BeP2 [#14], (001) facet, 6.9 Å thick; HSEsol; ionization potential (IP): 5.55 eV
LiBa2AlS4 [#11], (100) facet, 13.7 Å thick; vdW-DF3-opt2; ionization potential (IP): 5.42 eV
HgZnS2 [Pmc21], (010) surface, 6.9 Å film; DFT (PBEsol); ionization potential (IP): 5.69 eV
GaAlNSb [Cc], (010) surface, 11.2 Å film; HSE06 hybrid DFT; ionization potential (IP): 4.84 eV
MoSTe [#44], 2D sheet, thickness 1 layer; TASK; ionization potential (IP): 5.15 eV
BeHg3S4 [#121], (100) facet, 5.6 Å thick; r2SCAN meta-GGA; ionization potential (IP): 6.32 eV
InBr2 [Pnna], (001) surface, 10.3 Å film; MS1; ionization potential (IP): 6.77 eV
Ca2GeP2 [#36], (100) facet, 3.8 Å thick; PBEsol+D3(BJ); ionization potential (IP): 2.91 eV
Zn3S2Se [P31m], (10-10) surface, 5.8 Å film; r2SCAN meta-GGA; ionization potential (IP): 6.41 eV
β-OsP4 [P-1], (001) surface, 18.7 Å film; SCAN; ionization potential (IP): 5.37 eV
TiSnPtS6 [Cm], sheet, 1 layer; r²SCAN+SOC; ionization potential (IP): 6.44 eV
ZrTeS4, Sb on the S site (next to 2 Te and 1 Zr) in a sheet, sublattice concentration 1/48; HLE17 (remark: doubtful: the cells may differ in a second way, such as a distortion that only some of them made, so their differences needn't come from the stated change); ionization potential (IP): 7.68 eV
Sn3S4Se2, neutral Se vacancy defect in a sheet, 27-site supercell; rSCAN; ionization potential (IP): 6.03 eV
NaLi2LaP2 [P-3m1], (11-20) surface, 10.7 Å film; optB86b-vdW; ionization potential (IP): 3.99 eV
CaBiO3 [#14], (010) facet, 6.0 Å thick; DFT (PBEsol); ionization potential (IP): 5.62 eV
SrBiO3, (11-20)-cut slab, with a thickness of about 12 Å, orientation given in the ordered crystal's own axes; r2SCAN meta-GGA; ionization potential (IP): 5.23 eV